Ba2Nb2O7 (space group Cmc21), C on O's site, site 4a at 0 0.4 0.28, in the growth that favours it most by r²SCAN with HSE06 band edges (remark: further charges may be stable) => formation energy at the VBM for charge state +3 -3.78 eV, formation energy at the VBM for charge state +1 1.88 eV, formation energy at the VBM for charge state 0 4.85 eV, formation energy at the VBM for charge state -1 7.59 eV, formation energy at the VBM for charge state -2 10.21 eV